Calculated properties

When an In atom (bonded to 5 O; 3.57 Å from the defect) at an O vacancy holding one H (charge -1; as H on metal; the missing O was bonded to 2 In and 1 Zn; nearest metals In at 2.0 Å, In at 2.1 Å, Zn at 2.7 Å, Zn at 3.5 Å and In at 3.6 Å) in low-density amorphous structure of InGaZnO4 at 5.53 grams per cubic centimetre is calculated with HSE06 on r2SCAN geometries (remark: such values missed their lab check, which had only other elements; a learned potential made the glass; it may ionize in a larger cell; metals trap two of the electrons, and in HSE06 such forms are almost never as stable as charge +1; the sign means little, as η is near 1), the ¹¹⁵In C_Q is 400 MHz.